First-principles data

crystal	symmetry	method	bulk elastic modulus [GPa]
Tc$_{12}$Fe$_{17}$	I-43m	DFT (r2SCAN)	201
Ca2Ru3O8	C2/m	DFT (r2SCAN)	136
ScTi2Al5	P4/mmm	DFT (PBEsol)	102
SiSeS	P21/c	r²SCAN+D4	17
Er$_{6}$MnTe$_{2}$	P-62m	DFT (r2SCAN)	59
ScMoSi	P-62m	DFT (r2SCAN)	147
MnP-type PdGe	Pnma	DFT (PBEsol)	145
FeNbO4	C2/m	DFT (r2SCAN)	177